| crystal | space group | system | functional | remark | formation energy [eV per atom] | expt. |
|---|---|---|---|---|---|---|
| PdCrO2 | C2/m | - | PBEsol | - | -1.40 | - |
| Fe2MnNi | R-3m, No. 166 | - | SevenNet-0 (machine-learned potential) | - | 0.02 | - |
| NbWO4 | Pmn21 | - | PBEsol | doubtful: it includes the strain energy of another functional's geometry | -2.25 | - |
| AuCd | P6_3/mmc, No. 194 | - | PET-OMAD-S (machine-learned potential) | - | -0.12 | AuCd (phase not stated): formation enthalpy = -9.28 kcal/mol (298.15 K) |
| VZr2N3 | I4/mmm | - | PBEsol | doubtful: it includes the strain energy of another functional's geometry | -1.61 | - |
| Ni6InBi | Pmm2, No. 25 | - | LDA | - | 0.07 | - |
| Ag5NBr2 | R-3m, No. 166 | - | r²SCAN | doubtful: it includes the strain energy of another functional's geometry | 0.23 | - |
| Mg3ZnO4 | C2/m, No. 12 | C2/m-ordered, unlike-pair fraction 46% | RPBE | - | -2.30 | - |